Simulation summary

r2SCAN+rVV10 gives the (0001) facet of GeAs₂Se₄ [R3̄m] (top layer Se, then As, from the bulk band edges) an electron affinity (EA) of 4.52 eV.

r2SCAN+U predicts that the (110) facet of MgV₂O₄ [I4₁/a] (top layer a half-occupied layer of Mg, then V₂O₄, pattern: 2 of 2 that end so, from the bulk band edges) has an electron affinity (EA) of 2.80 eV.

HSE06 hybrid DFT gives the (100) facet of wurtz-stannite AgCd₂GaSe₄ (top layer Se, then 2 Cd, from the bulk band edges) an electron affinity (EA) of 4.61 eV.

r2SCAN meta-GGA predicts that the (001) surface of Ba2Cu2ThS5 [C2/m] (ending in Cu over BaS, from the bulk band edges) has an electron affinity (EA) of 2.85 eV.

r2SCAN meta-GGA predicts that the (10-12) surface of MgCN2 [P63/mmc] (ending in N over C, from the bulk band edges) has an electron affinity (EA) of 2.01 eV.

HSE06 hybrid DFT predicts that the (105) facet of CaC2-type BaO₂ (top layer a half-occupied layer of BaO₂, then BaO₂, from the bulk band edges) has an electron affinity (EA) of 0.89 eV.

r2SCAN+rVV10 predicts that the (20-1) surface of Sb2Te3 [C2/m] (ending in Te over Sb, from the bulk band edges) has an electron affinity (EA) of 4.27 eV.

HSE06 hybrid DFT gives the (213̄0) facet of MgZn₇O₈ [P3m1] (top layer ZnO (out of MgZnO₂), then a half-occupied layer of Zn₂O₂, a half-occupied layer of Zn₂O₂, a half-occupied layer of Zn₂O₂ and MgZnO₂, from the bulk band edges) an electron affinity (EA) of 4.23 eV.

r2SCAN meta-GGA predicts that the (110) facet of MgZn₃Se₄ [P4̄3m] (top layer MgZnSe₂, then Zn₂Se₂, from the bulk band edges) has an electron affinity (EA) of 3.86 eV.

r2SCAN+rVV10 predicts that the (001) facet of Ag₂HgSiSe₄ [I4̄2m] (top layer a half-occupied layer of Ag, then 2 Se, from the bulk band edges) has an electron affinity (EA) of 4.77 eV.

HSE06 hybrid DFT gives the (001) facet of C₂H₄LiO₅P [P2₁/c] (top layer H, then H (out of HO), O (out of HO), H, C, a half-occupied layer of O, P, a half-occupied layer of O, C, H (out of HO), O (out of HO), LiO and H, from the bulk band edges) an electron affinity (EA) of 0.89 eV.

r2SCAN meta-GGA gives the (110) facet of SrCu₂O₃ [Cmmm] (top layer a half-occupied layer of Sr, then O, from the bulk band edges) an electron affinity (EA) of 2.30 eV.

r2SCAN meta-GGA gives the (101̄1) facet of InGaO₃ II (top layer a half-occupied layer of In, then 2 O, from the bulk band edges) an electron affinity (EA) of 3.96 eV.

r2SCAN meta-GGA predicts that the (100) facet of CaY₂O₄ [Pnma] (top layer a half-occupied layer of Ca, then O, O, Y, YO, O, O, YO, Y, O, O, 2 Ca and O, from the bulk band edges) has an electron affinity (EA) of 0.39 eV.

r2SCAN meta-GGA predicts that the (101) facet of Sr₂CuGaO₃S [P4/nmm] (top layer O, then Ga, from the bulk band edges) has an electron affinity (EA) of 2.75 eV.

HSE06 hybrid DFT predicts that the (010) facet of BaCuSi₂P₃ [P2₁/m] (top layer SiP, then SiP, from the bulk band edges) has an electron affinity (EA) of 4.27 eV.

r2SCAN+rVV10 predicts that the (100) facet of Rb₂CuBr₂Cl₂ [Cmce] (top layer Br, then Rb, from the bulk band edges) has an electron affinity (EA) of 4.59 eV.

r2SCAN+rVV10 predicts that the (110) facet of Cs₂YbCl₄ [I4/mmm] (top layer a half-occupied layer of Cl, then Cs₂YbCl₂, from the bulk band edges) has an electron affinity (EA) of 2.36 eV.

HSE06 hybrid DFT gives the (001) facet of LiMo₂SbO₈ [C2/c] (top layer a half-occupied layer of LiO₂, then O, from the bulk band edges) an electron affinity (EA) of 5.21 eV.

HSE06 hybrid DFT predicts that the (310) facet of Mg₂CdSeS₂ [Cmc2₁] (top layer MgCdSeS, then MgS, from the bulk band edges) has an electron affinity (EA) of 3.57 eV.

r2SCAN+rVV10 gives the (101) facet of K2NiF4-type Rb₂CdCl₄ (top layer a half-occupied layer of Cl, then Rb, from the bulk band edges) an electron affinity (EA) of 2.73 eV.

r2SCAN meta-GGA predicts that the (110) facet of SnGeO₄ [Cmmm] (top layer O, then Sn, from the bulk band edges) has an electron affinity (EA) of 6.65 eV.

HSE06 hybrid DFT gives the (010) surface of In2SiF6 [Fmmm] (ending in 2 F over In2SiF2, from the bulk band edges) an electron affinity (EA) of 3.49 eV.

r2SCAN+rVV10 predicts that the (512) surface of Ba3SrCa2Te6 [C2/m] (ending in BaSrTe2 (out of Ba3SrCa2Te6) over Ba2SrCaTe4 (out of Ba3SrCa2Te6) and Ba3SrCa2Te6, from the bulk band edges) has an electron affinity (EA) of 2.64 eV.